{"compound": "ilmenite-type NaBiO₃", "system": "face: (0 0 1)", "method": "PET-OMat, on slabs that it relaxed and DFT didn't", "mean surface energy γ of the equilibrium morphology, with slab geometries optimised by an ML potential alone [J/m²]": 0.46, "A_hkl/A_total of the dominant {hkl} form in the Wulff construction (MLIP-only slab relaxation) [%]": 47, "flatness of the equilibrium crystal shape from slabs relaxed only with a machine-learned interatomic potential": 2.98, "elongation of the equilibrium crystal habit, based on surface slabs optimised with a machine-learned potential alone": 1, "ECS sphericity from surface slabs optimised with an ML potential alone": 0.78, "{001} area fraction of the Wulff shape (slabs relaxed by MLIP only) [%]": 47}
{"compound": "LiTa₂CS₂", "space_group": "P3̄m1", "system": "face: (0 0 1)", "method": "PET-OMat, on slabs that it relaxed and DFT didn't", "mean surface energy γ of the equilibrium morphology, with slab geometries optimised by an ML potential alone [J/m²]": 0.60, "A_hkl/A_total of the dominant {hkl} form in the Wulff construction (MLIP-only slab relaxation) [%]": 70, "flatness of the equilibrium crystal shape from slabs relaxed only with a machine-learned interatomic potential": 1.63, "elongation of the equilibrium crystal habit, based on surface slabs optimised with a machine-learned potential alone": 1, "ECS sphericity from surface slabs optimised with an ML potential alone": 0.82, "{001} area fraction of the Wulff shape (slabs relaxed by MLIP only) [%]": 29}
{"compound": "xenotime YPO₄", "space_group": "I4₁/amd", "method": "PET-OMat, on slabs that it relaxed and DFT didn't", "mean surface energy γ of the equilibrium morphology, with slab geometries optimised by an ML potential alone [J/m²]": 0.77, "A_hkl/A_total of the dominant {hkl} form in the Wulff construction (MLIP-only slab relaxation) [%]": 61, "flatness of the equilibrium crystal shape from slabs relaxed only with a machine-learned interatomic potential": 1, "elongation of the equilibrium crystal habit, based on surface slabs optimised with a machine-learned potential alone": 1.82, "ECS sphericity from surface slabs optimised with an ML potential alone": 0.84}
{"compound": "Ti₂N₂Se", "space_group": "P3̄m1", "method": "PET-OMat, on slabs that it relaxed and DFT didn't", "mean surface energy γ of the equilibrium morphology, with slab geometries optimised by an ML potential alone [J/m²]": 0.50, "A_hkl/A_total of the dominant {hkl} form in the Wulff construction (MLIP-only slab relaxation) [%]": 55, "flatness of the equilibrium crystal shape from slabs relaxed only with a machine-learned interatomic potential": 1.71, "elongation of the equilibrium crystal habit, based on surface slabs optimised with a machine-learned potential alone": 1, "ECS sphericity from surface slabs optimised with an ML potential alone": 0.82}